DFT results

According to RPBE//rev-vdW-DF2, N2O* dissociation to NO* and N* on the Mo(110) surface with 2.3 preadsorbed EtCp ligands per nm² (cell cross-section 1.75 nm^2) has a transition-state energy relative to the separately adsorbed products of 2.31 eV and an ETS relative to the gas-phase reactant of -1.16 eV.
According to r2SCAN+rVV10//rev-vdW-DF2, SiH2Cl2(ads) → SiH2Cl(ads) + Cl(ads) on Si-terminated NbSi2(10-12), CH3O-precovered at 7.8 nm⁻² (cell cross-section 1.53 nm^2) (remark: the same calculation in rev-vdW-DF2 missed its lab check on clean surfaces' barriers; the surface itself rearranges; the layer rearranges into a higher form than its reference, and a lower one may exist; only an estimate, as no saddle converged; further bonds break past the saddle) has a transition-state energy relative to the separately adsorbed products of 1.30 eV and an ETS relative to the gas-phase reactant of 1.36 eV.
According to rev-vdW-DF2, the bond-breaking step AlCl3* → AlCl2* + chlorine adatom on iridium (111) with a preadsorbed AlCl density of 4.8 nm⁻² (cell cross-section 1.03 nm^2) (remark: this method missed its lab check on clean surfaces' barriers) has a transition-state energy relative to the separately adsorbed products of 0.26 eV, an ETS relative to the gas-phase reactant of -1.76 eV and a transition-state energy relative to that on the clean surface, both referenced to the gas phase of -0.01 eV.
At the optB88-vdW//rev-vdW-DF2 level, the reaction CO* → C* + O* on Ru/Si-terminated CsCl-type RuSi(110) precovered with 14.4 Si per nm² (cell cross-section 0.97 nm^2) (remark: the same calculation in rev-vdW-DF2 missed its lab check on clean surfaces' barriers; the surface itself rearranges) shows a transition-state energy relative to the separately adsorbed products of 3.31 eV, an ETS relative to the gas-phase reactant of 0.42 eV and a transition-state energy relative to that on the clean surface, both referenced to the gas phase of -0.64 eV.